First-principles data

| Compound | Symmetry | Functional | Result |
|---|---|---|---|
| AuSbSe | Pca21 | r2SCAN+D4 | total magnetic moment per atom 0.00 μB per atom |
| RbAsSe2 | P-1 | r2SCAN+rVV10 | total magnetic moment per atom 0.00 μB per atom |
| ZnK2Te2 | Ibam | r2SCAN meta-GGA | ion-clamped dielectric constant 4.55 |
| Zn2Cu3Li | P-3m1 | r2SCAN meta-GGA | D_calc 7.41 g/cm3; decomposition energy (negative if stable) 25 meV atom⁻¹; cohesive energy E_c 2.79 eV atom⁻¹; electronic DOS g(E_F) 0.27 per eV per atom |